First-principles data

Formula	Space group	System	Method	Remark	Result
ordered GeSe0.25S0.75	No. 2	Na_Ge, an ordered alloy, on the 2i site with 3 S neighbours at a mean 2.44 Å	HSE06 + a hydrogenic model with r2SCAN's band mass	not checked against measurements	charge-state transition level (0/-) referenced to the VBM 0.04 eV; charge-state transition level (0/-) under the CBM 1.59 eV
sinoite (disilicon dinitride oxide)	-	vanadium substituting for silicon, net spin 2 μB at charge -1 and 3 μB at charge -2	DD-r2SCAN	-	charge-state transition level (-/2-) referenced to the VBM 6.97 eV; charge-state transition level (-/2-) under the CBM 1.08 eV
MgZn3Se4	P-43m	interstitial C, an ordered alloy	DD-RSH-CAM	a lower state may be missing; a charge may not be stable; the guest may have taken a host atom's site; this method missed its lab check	charge-state transition level (4+/3+) referenced to the VBM 0.26 eV; charge-state transition level (4+/3+) under the CBM 3.11 eV; charge-state transition level (3+/2+) referenced to the VBM 0.39 eV; charge-state transition level (3+/2+) under the CBM 2.98 eV
ordered Mg0.75Cd0.25Te	No. 215	C_Mg, an ordered alloy	DFT-HSE06	spin-orbit coupling matters here, and is left out; the host's gap may be too narrow	charge-state transition level (2+/+) referenced to the VBM 0.70 eV; charge-state transition level (2+/+) under the CBM 2.05 eV; charge-state transition level (+/0) referenced to the VBM 1.08 eV; charge-state transition level (+/0) under the CBM 1.67 eV; charge-state transition level (0/-) referenced to the VBM 2.09 eV; charge-state transition level (0/-) under the CBM 0.66 eV
ScAl7N8	Cm	Bi on Sc's site, an ordered alloy	DFT-HSE06	spin-orbit coupling matters here, and is left out; a charge may not be stable; the host's gap may be too narrow	charge-state transition level (0/-) referenced to the VBM 4.87 eV; charge-state transition level (0/-) under the CBM 0.48 eV; charge-state transition level (-/2-) referenced to the VBM 5.07 eV; charge-state transition level (-/2-) under the CBM 0.28 eV
tetragonal strontium titanium oxide	No. 140	Cd_Ti, net spin 0 μB at charge 0 and 1 μB at charge -1	DFT-r2SCAN	one charge is never the lowest (negative U); depends on the cell's size; may include a distortion of the host itself; this method missed its lab check	charge-state transition level (0/-) referenced to the VBM 0.24 eV; charge-state transition level (0/-) under the CBM 2.06 eV
monoclinic hafnium dioxide	No. 14	(Si_Hf–C_O) defect complex, on the O site with 4 Hf neighbours at a mean 2.20 Å, net spin 1 μB at charge +1 and 0 μB at charge 0	HISS	it has rearranged away from the named sites; one charge is never the lowest (negative U); this method missed its lab check	charge-state transition level (+/0) referenced to the VBM 4.28 eV; charge-state transition level (+/0) under the CBM 2.29 eV
4H-carborundum	-	(V_C–Mg_Si) defect complex, in its lowest form at each charge	DFT-r2SCAN	its two charges lie on unlike sites or axes; not checked against measurements	charge-state transition level (+/0) referenced to the VBM 0.13 eV; pressure coefficient of ε(+1/0) − EV 1 meV/GPa; pressure coefficient of EC − ε(+1/0) 2 meV/GPa